Formula & Space group & Case & Functional & Remark & Result \\
\hline
BaCaGa$_{4}$P$_{4}$ & #164 & - & revPBE & - & density of states within about 0.2 eV of the Fermi energy 0.041 states/eV per atom \\
CoNiSi4 & P4/mmm & (101) surface, 12.3 Å film & PBE+rVV10L & - & density of states within about 0.2 eV of the Fermi energy 0.262 states/eV per atom \\
rock-salt ZrN & Fm-3m & - & AM05 & - & density of states within about 0.2 eV of the Fermi energy 0.322 states/eV per atom; mean carrier speed at the Fermi energy 10.54 10⁵ m/s \\
SbVS$_{4}$ & #10 & - & PBE+D3(BJ) & doubtful & density of states within about 0.2 eV of the Fermi energy 0.395 states/eV per atom \\
TiS & P-6m2 & (11-20) surface, 8.2 Å film & DFT-LDA & - & density of states within about 0.2 eV of the Fermi energy 0.924 states/eV per atom \\
CaBe2Ge2 & P4/nmm & (100) surface, 6.0 Å film & PBEsol+D3 & - & density of states within about 0.2 eV of the Fermi energy 0.364 states/eV per atom \\
HfWN$_{2}$ & #187 & (11$\bar{2}$0)-oriented surface, slab thickness = 4.4 Å & DFT (PBEsol) & - & density of states within about 0.2 eV of the Fermi energy 0.758 states/eV per atom \\
Ru$_{3}$Co & #12 & - & DFT (r2SCAN) & - & density of states within about 0.2 eV of the Fermi energy 1.017 states/eV per atom \\
rhombohedral elemental antimony & - & (0001)-oriented surface, slab thickness = 18.4 Å & DFT (PBE) & - & density of states within about 0.2 eV of the Fermi energy 0.107 states/eV per atom \\
Li$_{4}$Mg$_{2}$AuGa & #160 & - & WC & - & density of states within about 0.2 eV of the Fermi energy 0.315 states/eV per atom \\
TiGa$_{3}$ & - & film, in (100) orientation,, ca. 8 Å thick, outermost gallium exchanged for silicon & DFT-LDA & - & density of states within about 0.2 eV of the Fermi energy 0.457 states/eV per atom \\
BaMg$_{2}$ & #194 & (10$\bar{1}$0)-oriented surface, slab thickness = 17.0 Å & DFT (r2SCAN) & - & density of states within about 0.2 eV of the Fermi energy 0.856 states/eV per atom \\